{"formula": "ZnCd3S2Te2", "sg": "Fmm2", "xc": "hybrid DFT (HSE06)", "calculated Eg (direct) [eV]": 1.403}